With DFT-HSE06, we obtain for an As substitutional on P (As(P)) (3-fold site) in NiVP (space group No. 189) (site fraction 1/9) (remark: doubtful: the cell isn't fully relaxed) a density of states within about 0.4 eV of the Fermi level of 0.403 states/eV per atom.
Calculations on a Rh substitutional on Co (RhCo) in CoIr7 (space group No. 225) (site fraction 1/4) with DFT (LDA) yield a density of states within about 0.4 eV of the Fermi level of 1.156 states/eV per atom, a spin polarisation near the Fermi level of 2.60 % and a largest spin moment on one atom of 0.587 μB.